First-principles data

Q: What does DFT-PBEsol give for the band of the torsion of OH bonded to Si (mixed with the bend of OH bonded to Hf; one mode per cell) at the reacting site after the step O-Hf(C5H5)(OH)2* + H2O → O-Hf(OH)3* + CpH (earlier: HfCp(NMe2)3 binds at O-H and loses NMe2 as HNMe2, then H2O replaces the grafted group's NMe2 with OH, releasing HNMe2 (twice)) on alpha-cristobalite SiO2 (101) surface carrying 4.9 × 10¹⁴ single silanols/cm² (lateral cell size 1.6 nm²) (remark: not checked against measurements; the product may have lower forms)?
A: The IR intensity per cell from the dynamic dipole normal to the surface is 0.4 km/mol.